compound, case, theory, remark, result
a free-standing (100) film of 6 cation layers cut from body-centred tetragonal (P42/mnm) GaN, "indexed on a 5.5 × 5.5 × 3.2 Å cell, 2×1 cell, with 2 H2O taken up on each face per 35 Å² cell", r²SCAN+rVV10, not checked against measurements, "total energy minus the energies of bulk wurtzite (B4, P63mc) and isolated H2O at 0 K 48.4 meV per cation; energy of the crystal that it was cut from relative to the bulk wurtzite (P63mc) phase 125.9 meV per cation"
a free-standing (10-10) film of 6 cation layers cut from wurtzite (P63mc) ZnO, "2×1 cell, with 2 H2O taken up on each face per 34 Å² cell", r²SCAN on r²SCAN+rVV10 geometries, not checked against measurements, "total energy minus the energies of bulk wurtzite (B4, P63mc) and isolated H2O at 0 K -36.4 meV per cation"